According to PBEsol, As5 S1 Y6 in C2/m, no. 12 has an electronic DOS in a window of about ±0.4 eV centered on the Fermi energy of 0.180 states/eV per atom.
At the LC-ωPBE level, substitutional Mn on the Cr site in Zn<sub>2</sub>CrAl<sub>3</sub>O<sub>8</sub> (zinc chromium aluminum oxide) in R-3m, no. 166 (1-in-4 replacement) shows a computed widest band gap in the vicinity of the Fermi level of 8.415 eV, a computed energy separation between the highest filled and lowest empty states of 8.415 eV, a net spin magnetic moment per cell of 13 μ_B and a largest on-site spin moment of 3.479 μ_B.
At the rev-vdW-DF2 level, a nanosheet of TiS<sub>2</sub> (titanium sulfide) in R3m, no. 160 (N = 3 layers) (remark: doubtful: the smearing may have much effect on the result) shows a computed lowest direct bandgap of 0.693 eV.
At the PBEsol level, rutile SnO<sub>2</sub>(101) in P4<sub>2</sub>/mnm, no. 136 (slab thickness = 8.0 Å) shows an electron affinity (EA) of 6.45 eV. In the lab, SnO2 (P42/mnm) shows an electron affinity of 4.9 eV.
According to PET-OMat-S (machine-learned potential), Pd5 Se1 Sn1 Te1 in Cmmm, no. 65 (remark: doubtful: it includes the strain energy of another functional's geometry) has a formation energy referenced to the I4/mmm phases of Pd<sub>5</sub>SnTe<sub>2</sub> and Pd<sub>5</sub>SnSe<sub>2</sub> of -3.581 meV per atom.
At the HSE06 level, intermetallic Hf<sub>5</sub>Ga(010) in Cmmm, no. 65 (slab thickness = 13.1 Å) shows a work function of 3.98 eV.
According to TM, substitutional Al on the Co site (site 3 of 4) in intermetallic FeCo<sub>7</sub> in P-6m2, no. 187 (x_Al = 14.3%) has an electronic DOS in a window of about ±0.4 eV centered on the Fermi energy of 0.933 states/eV per atom, a spin polarization P close to the Fermi level of -58.35 %, a net spin magnetic moment per cell of 12.16 μ_B and a largest on-site spin moment of 2.607 μ_B.
At the v2-sregTM level, the (110) surface of TaW4Ir5 in P4/mmm (5.9 Å film) shows a computed band gap of 0.00 eV.
According to PBEsol, intermetallic SmTl(110) in Pm-3m, no. 221 (slab thickness = 11.0 Å) has a net magnetic moment μ of 3.04 μB/atom.
At the PBEsol level, C6 Ge4 Si1 Sn5 in Cm, no. 8 shows an electronic DOS in a window of about ±0.4 eV centered on the Fermi energy of 0.121 states/eV per atom and a formation energy referenced to the Pm phases of Ge<sub>2</sub>Si<sub>3</sub>C<sub>3</sub> and Ge<sub>2</sub>Sn<sub>3</sub>C<sub>3</sub> of 12.71 meV per atom.
At the PBEsol+U level, In4 O9 P1 Zn4 in Cm, no. 8 (two solute atoms near each other) (remark: doubtful: it includes the strain energy of another functional's geometry) shows a pair interaction energy (negative = attractive) of -0.960 eV.
At the PBEsol level, neutral H at an interstitial site in ordered Si<sub>0.5</sub>Sn<sub>0.5</sub> in Fmmm, no. 69 (32-atom simulation cell, Sn-rich chemical potentials) shows a formation enthalpy of 0.34 eV.
According to PET-OMat-S (machine-learned potential), the neutral Sn vacancy in BeCdSn<sub>2</sub>As<sub>4</sub> (beryllium cadmium tin arsenide) in I-42m, no. 121 (32-site supercell, all Δμ = 0 relative to the elemental phases) has a formation enthalpy of 3.41 eV.
At the sX-LDA level, B1 Ba1 F5(100) in Pmn2<sub>1</sub>, no. 31 (slab thickness = 12.4 Å) (remark: doubtful: the run may have ended in a false, metastable or unconverged electronic or spin state) shows an electron affinity (EA) of 1.64 eV.
According to PET-OMat-S (machine-learned potential), substitutional vanadium on the Zr site in CdI2-type ZrTe<sub>2</sub> (1-in-9 replacement) (remark: doubtful: it includes the strain energy of another functional's geometry) has a substitutional energy of 2.05 eV.
At the MACE-MPA-0+D3(BJ) (machine-learned potential) level, Cd5 S5 Se1 Zn1 in Cm, no. 8 shows a formation energy per atom of -0.68 eV/atom.
According to r2SCAN, a (001) film of Pt6Ni2Al (about 8 Å thick (on the ordered crystal's own axes), with Pd for the outermost Pt) has a net magnetic moment μ of 0.31 μB/atom.
At the r2SCAN level, Hg1 Se2 Te4 Zn5 in P3, no. 143 shows a unit-cell edge length a of 7.378 Å and a c-axis length of 7.027 Å.
At the OFR2 level, AgRa2ReS2O4 in I4/mmm (remark: doubtful: the cell and its end members may not have kept one structure) shows a formation energy referenced to the Fm-3m phases of AgRa<sub>2</sub>ReO<sub>6</sub> and AgRa<sub>2</sub>ReS<sub>6</sub> of 64.83 meV per atom.
At the r2SCAN level, intermetallic Pd<sub>3</sub>NiSn<sub>6</sub> in P2<sub>1</sub>/c, no. 14 shows an electronic DOS in a window of about ±0.4 eV centered on the Fermi energy of 0.397 states/eV per atom.
According to HISS, a (001)-oriented surface of TaRhP (tantalum rhodium phosphide) in Pnma, no. 62 (slab thickness = 7.1 Å) (remark: doubtful: it includes the strain energy of another functional's geometry) has an E<sub>surf</sub> of 2.51 J m⁻².
At the r2SCAN level, Ta12Sn3Au in Fm-3 shows a volume per atom of 18.3 Å³ per atom.
At the r2SCAN level, a (001)-oriented surface of Ta<sub>2</sub>WO<sub>6</sub> (tantalum tungsten oxide) in P4<sub>2</sub>/mnm, no. 136 (slab thickness = 16.9 Å) shows an electronic DOS in a window of about ±0.2 eV centered on the Fermi energy of 0.323 states/eV per atom.
At the HISS level, intermetallic Au<sub>3</sub>AgBi<sub>2</sub>In<sub>2</sub> in Pmmm, no. 47 shows a computed band gap of 0.00 eV.